{"compound": "YFeNi3Pt", "space_group": "P-6m2", "method": "DFT (r2SCAN)", "remark": "doubtful: it includes the strain energy of another functional's geometry", "E_mix (ref. YFeNi4 and YFePt4, both P-6m2) [meV/atom]": -35.60}